| Formula | Symmetry | Functional | Result |
|---|---|---|---|
| trigonal AlFe<sub>8</sub>Ti<sub>3</sub> | P3m1, trigonal | DFT-r2SCAN | Ti 3d projected DOS at the Fermi level (states/eV per Ti atom) 0.50; Fe 3d projected DOS at the Fermi level (states/eV per Fe atom) 0.46; Al 3p projected DOS at the Fermi level (states/eV per Al atom) 0.30 |
| Y2BiSe | R-3m | r²SCAN+rVV10 | Y 4d projected DOS at the Fermi level (states/eV per Y atom) 0.67; Bi 6s projected DOS at the Fermi level (states/eV per Bi atom) 0.005; Bi 6p projected DOS at the Fermi level (states/eV per Bi atom) 0.13; Se 4p projected DOS at the Fermi level (states/eV per Se atom) 0.060 |
| orthorhombic Mo<sub>2</sub>Nb<sub>2</sub>Ta | Cmcm, orthorhombic | DFT-r2SCAN | Ta 5d projected DOS at the Fermi level (states/eV per Ta atom) 0.54; Nb 4d projected DOS at the Fermi level (states/eV per Nb atom) 0.64; Mo 4d projected DOS at the Fermi level (states/eV per Mo atom) 0.67 |
| tetragonal Ga<sub>4</sub>La<sub>2</sub>ScZn<sub>3</sub> | P-4m2, tetragonal | DFT-r2SCAN | La 5d projected DOS at the Fermi level (states/eV per La atom) 0.43; La 4f projected DOS at the Fermi level (states/eV per La atom) 0.070; Sc 3d projected DOS at the Fermi level (states/eV per Sc atom) 0.69; Zn 3d projected DOS at the Fermi level (states/eV per Zn atom) 0.014; Ga 4s projected DOS at the Fermi level (states/eV per Ga atom) 0.023; Ga 4p projected DOS at the Fermi level (states/eV per Ga atom) 0.31 |